Computed values

r²SCAN run on ordered ZnS0.2Te0.8 (R3m), Ga substituting for Zn (site 2 of 5), 1 of 20 replaced finished: substitution energy = 0.98 eV
PBEsol+D3(BJ) run on InGaO3 (R32), N substituting for O (next to 2 Ga), 1 in 24 (remark: doubtful: it includes the strain energy of another functional's geometry) finished: substitution energy = 4.39 eV
r²SCAN run on zinc-blende GaSb (F-43m), Zn substituting for Ga, 1 in 16 finished: substitution energy = 0.26 eV
PBE+D3 run on germanium phosphide (GeP), Si substituting for Ge (site 3 of 3) in a sheet, 1 of 18 replaced (remark: doubtful: it includes the strain energy of another functional's geometry) finished: substitution energy = -0.32 eV
LDA run on ordered Ga0.6Al0.4P0.6As0.4 (Cm), Zn substituting for Ga (next to 4 As), 1 of 9 replaced finished: substitution energy = 0.79 eV
r²SCAN run on rutile VO2 (P42/mnm), Bi substituting for V, 1 in 8 (remark: doubtful: it includes the strain energy of another functional's geometry) finished: substitution energy = 5.47 eV
PBE+D3 run on ordered SnS1.5Se0.5 (Ima2), Sb substituting for Se, 1 of 4 replaced (remark: doubtful: it includes the strain energy of another functional's geometry) finished: substitution energy = 1.38 eV
r²SCAN run on orthorhombic osmium diboride, Pt substituting for Os, 1 of 8 replaced (remark: doubtful: it includes the strain energy of another functional's geometry) finished: substitution energy = 1.78 eV
PBEsol run on ruthenium diboride (RuB2) (Pmmn), Fe substituting for Ru, 1 of 8 replaced finished: substitution energy = 0.14 eV
PET-OMat-S+D3(BJ) (machine-learned potential) run on InZnScO4 (R3m), Au substituting for Zn, 1 of 4 replaced finished: substitution energy = 4.32 eV
PBEsol run on YN (P63/mmc), Si substituting for N, 1 in 24 finished: substitution energy = 5.73 eV
rev-vdW-DF2 run on GeSb2S4 (R3m), P substituting for S (site 3 of 4), 1 of 16 replaced finished: substitution energy = 1.08 eV
PBEsol run on ordered MgSn0.5Si0.5N2 (I-4), Cu substituting for Mg (site 1 of 2), 1 of 8 replaced finished: substitution energy = 3.66 eV
r²SCAN run on Hf2CN (P-3m1), Ti substituting for Hf, 1 of 18 replaced finished: substitution energy = 0.44 eV
SevenNet-l3i5+D3(BJ) (machine-learned potential) run on N-phase sodium niobate, F substituting for O, 1 of 18 replaced finished: substitution energy = -0.92 eV
PBEsol run on ordered GaAs0.5Sb0.5 (R3m), Sn substituting for Sb (site 2 of 2), 1 of 8 replaced (remark: doubtful) finished: substitution energy = 0.47 eV